Compound; Space group; Method; ΔEf [eV/atom]
trigonal Zn₃SeTe₂; P3m1, no. 156; PET-MAD-S 1.6 (machine-learned potential); -0.66
monoclinic HfZrO₄; P2₁, no. 4; DFT (PBE); -3.44